Simulation summary

Task: estimate the r2SCAN meta-GGA result for Cu$_2$In (Fd-3m, No. 227).
Answer: magnetic moment 0.0 μ_B/atom